{"compound": "CdZn3O4", "space_group": "Amm2, No. 38", "method": "PBEsol", "remark": "doubtful: the gap is so narrow that the bands may be inverted", "hole mass (harmonic mean over directions) [m_e]": 0.190}
{"compound": "Ba3GeSe4", "space_group": "P4/mmm, No. 123", "method": "PBEsol", "hole mass (harmonic mean over directions) [m_e]": 0.514, "shear modulus (Hill average) [GPa]": 22.97, "Young's modulus (Hill average) [GPa]": 58.38, "elastic constant C11 [GPa]": 73.66, "elastic constant C12 [GPa]": 41.54}
{"compound": "lead titanium oxide", "space_group": "Pm-3m, No. 221", "system": "at 5 GPa", "method": "r2SCAN", "hole mass (harmonic mean over directions) [m_e]": 0.434}
{"compound": "hafnium orthosilicate", "space_group": "I41/amd, No. 141", "method": "PBE", "hole mass (harmonic mean over directions) [m_e]": 2.376}
{"compound": "B2AlP2Sb", "space_group": "P3m1, No. 156", "method": "PBEsol", "hole mass (harmonic mean over directions) [m_e]": 0.279}
{"compound": "β-K2CO3", "space_group": "C2/c", "system": "+1% uniaxial strain along [010]", "method": "r2SCAN", "remark": "doubtful", "hole mass (harmonic mean over directions) [m_e]": 4.484}
{"compound": "Zr3HfO8", "space_group": "Amm2", "method": "LDA", "remark": "doubtful", "hole mass (harmonic mean over directions) [m_e]": 1.148}
{"compound": "In2GaAl2Sb5", "space_group": "Imm2, No. 44", "method": "PBEsol", "hole mass (harmonic mean over directions) [m_e]": 0.059}